Relaxed structures from a DFT study of the aqueous cleavage of the Si-O bond of Si(CH2OH)(OH)2-OSiH3 (a cluster model of a low-k film or a silane's monolayer) by HF2⁻; 3 further explicit waters

They can include metastable forms and fragments. Learned potentials proposed many of the starting structures.

The reactants' complex (1 C, 2 F, 15 H, 7 O and 2 Si atoms, charge -1, singlet), relaxed in B3LYP-D4 in a continuum of water:
27
pbc="F F F"
O -1.568 -0.709 1.374
C -0.546 0.274 1.639
Si 0.082 1.161 0.106
O 0.859 0.131 -0.918
O -1.132 1.959 -0.65
O 1.199 2.259 0.564
Si 2.791 2.682 0.515
F -2.768 -1.138 -2.675
F -0.546 -1.607 -2.253
O -0.358 -2.837 0.157
O -3.323 0.381 -0.452
O 2.298 -1.878 0.409
H -1.149 -1.503 0.952
H -0.981 1.018 2.327
H 0.299 -0.189 2.18
H 0.318 -0.495 -1.473
H -2.011 1.492 -0.659
H 3.637 1.526 0.898
H 3.158 3.131 -0.849
H 2.994 3.79 1.476
H -1.75 -1.352 -2.494
H -0.465 -2.509 -0.764
H 0.585 -2.647 0.355
H -3.233 -0.179 -1.253
H -2.835 -0.113 0.25
H 2.52 -1.551 1.295
H 1.924 -1.097 -0.058

The products' complex (1 C, 2 F, 15 H, 7 O and 2 Si atoms, charge -1, singlet), relaxed in B3LYP-D4 in a continuum of water:
27
pbc="F F F"
O 1.144 1.458 -2.306
C -0.016 2.038 -1.7
Si -1.34 0.819 -1.169
O -1.422 -0.539 -2.046
O -1.199 0.541 0.438
O 1.193 0.521 1.649
Si 1.943 1.924 2.111
F -2.769 1.554 -1.412
F 0.204 -2.357 -1.494
O 2.045 -0.627 -0.797
O -2.338 -1.517 1.577
O -0.817 -3.503 0.574
H 1.501 0.732 -1.735
H 0.262 2.673 -0.836
H -0.461 2.72 -2.444
H -0.77 -1.297 -1.849
H -1.689 -0.235 0.861
H 3.221 1.523 2.742
H 2.215 2.798 0.942
H 1.113 2.678 3.085
H 1.388 -1.339 -1.02
H 0.285 0.574 1.248
H 1.834 -0.352 0.118
H -1.809 -2.288 1.231
H -3.247 -1.677 1.282
H -0.38 -3.084 -0.224
H -0.092 -3.738 1.172

An intermediate (1 C, 2 F, 15 H, 7 O and 2 Si atoms, charge -1, singlet), relaxed in B3LYP-D4 in a continuum of water:
27
pbc="F F F"
O -1.559 0.436 1.789
C -1.758 -0.457 0.67
Si -0.96 0.137 -0.95
O -1.81 0.753 -2.27
O 0.734 -0.033 -1.106
O -0.757 1.76 -0.308
Si -0.435 3.236 -0.914
F -1.166 -1.482 -1.6
F 2.281 1.022 0.376
O 1.027 -0.257 2.531
O 1.794 -2.524 -1.139
O 1.157 -2.802 1.508
H -1.324 1.293 1.376
H -2.841 -0.614 0.51
H -1.339 -1.437 0.946
H -2.087 0.065 -2.892
H 1.076 -0.955 -1.247
H 0.544 3.178 -2.033
H -1.663 3.91 -1.418
H 0.139 4.086 0.163
H 1.596 0.596 -0.286
H 0.092 0.016 2.371
H 2.76 -2.478 -1.207
H 1.61 -2.67 -0.176
H 1.539 0.252 1.87
H 1.098 -1.889 1.894
H 0.25 -3.141 1.541
